Simulation summary

CaLa2S2F4 (#139); HSE06 hybrid DFT; calculated band gap 2.66 eV
ZnGa2GeN4 (#31); a search for surface states (r2SCAN) (remark: may differ on a face or cut of like energy); calculated total extent of surface states into the band gap 0.15 eV; calculated in-gap extent of occupied surface states above the bulk VBM 0.12 eV; calculated extent of unoccupied surface states into the band gap 0.03 eV
LaPd3Se4 (211) surface (#223); r2SCAN meta-GGA; work function φ 4.88 eV
CsCl-type YSb; r2SCAN+rVV10; magnetic moment 0.00 μB per atom
orthorhombic CaTiO3; HSE06 with spin-orbit coupling where it matters, at 300 K; n-type DOS effective mass md* at the HSE06 level 1.25 m_e
ordered Ta0.75Nb0.25C (#65); r2SCAN meta-GGA; crystal elongation from the Wulff construction 1; flatness of the crystal's equilibrium form 1.038; fractional area of the dominant set of symmetry-equivalent faces on the Wulff polyhedron 66 %; average surface energy of the equilibrium crystal shape 1.65 J/m²; formation energy of a 5 nm nanoparticle -0.507 eV atom⁻¹; equilibrium crystal shape (ECS) sphericity Ψ 0.81
MnCrF5 (#15); r2SCAN+U; shear modulus μ 37 GPa; modulus of elasticity in tension 96 GPa
Fe5GaGe2 (101) surface (#139); r2SCAN meta-GGA (remark: on the Fe3Ge side of (101), next to Fe); ΔE‡_diss from CH4(g) (r²SCAN) 1.027 eV; r²SCAN co-adsorption energy of adjacent CH4 fragments -0.29 eV; ETS(CH4 dissociation, r²SCAN) 1.03 eV
NdCu2Ge2 (#139); r2SCAN meta-GGA (remark: 4f levels left out); calculated band gap 0.00 eV
6H-BaFeO3 (#194); a learned potential, on slabs that it relaxed and DFT didn't; ⟨γ⟩_Wulff (MLIP-relaxed slabs, not DFT-relaxed) 1.09 J/m²; surface area share of the dominant form in the equilibrium morphology (slabs relaxed by ML potential, not DFT) 42 %; equilibrium crystal shape (ECS) flatness (slabs relaxed by ML potential, not DFT) 1; elongation of the equilibrium crystal shape from slabs relaxed with a machine-learned potential rather than DFT 1.1; Wulff shape sphericity (MLIP-relaxed slabs, no DFT relaxation) 0.96
MgPd6Sb (#123); r2SCAN meta-GGA; formation energy -0.45 eV atom⁻¹
Ge2Te3 (P-31c); r2SCAN+rVV10; magnetic moment 0.00 μB per atom
BeTi8Sn7F48 (#225); PBE0; mass density 3.01 g/cm^3; E_compound − E_competing phases 65 meV/atom
HoInGe2O7 (C2); the study of doping limits (r2SCAN, against HSE06's band edges); EC − EF at the n-type doping limit 0.12 eV; p-type dopability limit above the valence band edge 1.56 eV
Y3HfGa12 (112) surface (#123); r2SCAN meta-GGA; surface formation energy 0.98 J/m²
YFeW2O8 (010) surface (#2); r2SCAN+U; H adsorption energy at an anion site 0.04 eV
Ni8AlB15O32 (P1); r2SCAN+U; shear modulus μ 117 GPa; modulus of elasticity in tension 295 GPa
V2WOs (210) surface (#225); r2SCAN meta-GGA; surface formation energy 3.68 J/m²
TlO(OH) (#31); r2SCAN meta-GGA; mass density 8.72 g/cm^3; E_compound − E_competing phases 0 meV/atom; cohesion energy 3.41 eV atom⁻¹
Ba2Ti3O8 (110) surface (#12); r2SCAN meta-GGA; surface formation energy 0.59 J/m²
ordered Mg0.5Hg0.25Cd0.25Se (#82); r2SCAN+rVV10; magnetic moment 0.00 μB per atom
SrCd4Sn2 (Cmmm); r2SCAN meta-GGA; mass density 6.99 g/cm^3; E_compound − E_competing phases 35 meV/atom; cohesion energy 2.05 eV atom⁻¹; DOS at EF 0.25 per eV per atom
Hf3Zr2Ni2 (C2/m); r2SCAN meta-GGA; shear modulus μ 45 GPa; modulus of elasticity in tension 119 GPa
PdGeTe4 (#10); r2SCAN+rVV10; magnetic moment 0.00 μB per atom